Computed values

| Formula | Theory | Result |
|---|---|---|
| isolated Au(ads) at step B (triangular microfacet) of Co(0001) | RPBE | distance to the nearest Co atom (at the step's foot) 2.67 Å; Bader charge (at the step's foot) -0.42 e; magnitude of its Hirshfeld spin moment (at the step's foot) 0.10 μB |
| a single Al adatom on bare CoSi2(111), ending in a Si-Co-Si trilayer | r2SCAN+rVV10 | distance to the nearest Co atom (at the easiest hop's saddle) 2.35 Å; height above the clean surface's outermost atom (at the easiest hop's saddle) 1.46 Å; Bader charge (at the easiest hop's saddle) 1.18 e; magnitude of its Hirshfeld spin moment (at the easiest hop's saddle) 0.00 μB |